Simulation summary

Within DFT-LDA, Ba3GeO (Pm-3m) is found to have a highest zone-centre vibration of the computed cell of 341.7 cm⁻¹. Within DFT (PBEsol), V2O5 (P-1) (at p = 12 GPa) is found to have a highest zone-centre vibration of the computed cell of 957.8 cm⁻¹. Ga3Ni2V (P4/mmm) was studied in PET-OMat-S (machine-learned potential), where its highest zone-centre vibration of the computed cell equals 282.6 cm⁻¹. Within HISS, NiAl2 (Fm-3m) is found to have a highest zone-centre vibration of the computed cell of 336.2 cm⁻¹. Ge2SnS2Te (Cm) was studied in r2SCAN meta-GGA (remark: doubtful: it relaxed to a cell whose proportions differ from the given one's by over 8%), where its highest zone-centre vibration of the computed cell equals 252.4 cm⁻¹. Within DFT (PBEsol), HfLi3NaS4 (P-43m) is found to have a highest zone-centre vibration of the computed cell of 438.7 cm⁻¹, a Poisson's ratio (Hill average) of 0.320, a longitudinal speed of sound in a polycrystal of 3.622 km/s, a transverse speed of sound in a polycrystal of 1.862 km/s and an elastic Debye temperature of 215.4 K. Sn2Bi2TeS4 (Cm) was studied in DFT (PBEsol), where its highest zone-centre vibration of the computed cell equals 229.2 cm⁻¹ and its energy of mixing from Sn2Bi2Te5 and Sn2Bi2S5 in the Cm structure equals 2.370 meV/atom. Within DFT (PBEsol), ordered Hg0.5Zn0.5Se0.625S0.375 (P1) is found to have a highest zone-centre vibration of the computed cell of 309.1 cm⁻¹ and an energy of mixing from HgZnS2 and HgZnSe2 in the Pna21 structure of 1.619 meV/atom.